Formula  Symmetry  Functional  Result
triclinic C16H16CuO4  No. 2  r2SCAN+rVV10  nearest neighbours (H–C) 1.08 Å; nearest neighbours (C–O) 1.27 Å; nearest neighbours (C–C) 1.39 Å; nearest neighbours (Cu–O) 1.89 Å
tetragonal ScNiIr2B  No. 123  r²SCAN  nearest neighbours (Ni–B) 1.95 Å; nearest neighbours (Ir–B) 2.06 Å; nearest neighbours (Sc–Ir) 2.84 Å
monoclinic Pd4Pt3Au  No. 12  r²SCAN  nearest neighbours (Pt–Pt) 2.74 Å; nearest neighbours (Pd–Pt) 2.76 Å; nearest neighbours (Pd–Au) 2.79 Å
cubic La3Ni6Ga2  No. 229  r²SCAN  nearest neighbours (Ni–Ga) 2.53 Å; nearest neighbours (La–Ni) 2.83 Å
tetragonal CaCoRuAs2  No. 119  r²SCAN  nearest neighbours (Co–As) 2.36 Å; nearest neighbours (Ru–As) 2.36 Å; nearest neighbours (Ca–As) 3.19 Å
orthorhombic La3Au2Si3  No. 63  r²SCAN  nearest neighbours (Si–Si) 2.35 Å; nearest neighbours (Au–Si) 2.53 Å; nearest neighbours (La–Si) 3.10 Å; nearest neighbours (La–Au) 3.16 Å
triclinic Ta3NbAu  No. 2  r²SCAN  nearest neighbours (Ta–Ta) 2.76 Å; nearest neighbours (Ta–Nb) 2.80 Å; nearest neighbours (Ta–Au) 2.82 Å
monoclinic Rb5PaO5  No. 15  r²SCAN  nearest neighbours (Pa–O) 2.13 Å; nearest neighbours (Rb–O) 2.74 Å
Sr2GeSi  P21/m  r²SCAN  nearest neighbours (Ge–Si) 2.56 Å; nearest neighbours (Sr–Si) 3.26 Å
monoclinic K2Tl3PuO6  No. 12  r2SCAN+U  nearest neighbours (Pu–O) 1.94 Å; nearest neighbours (Tl–O) 2.50 Å; nearest neighbours (K–O) 2.66 Å
rhombohedral Rb3CePu3S8  No. 166  r2SCAN+rVV10  nearest neighbours (Pu–S) 2.78 Å; nearest neighbours (Ce–S) 2.79 Å; nearest neighbours (Rb–S) 3.34 Å
monoclinic KYGeSe3  No. 11  r2SCAN+rVV10  nearest neighbours (Ge–Se) 2.45 Å; nearest neighbours (Y–Se) 2.82 Å; nearest neighbours (K–Se) 3.28 Å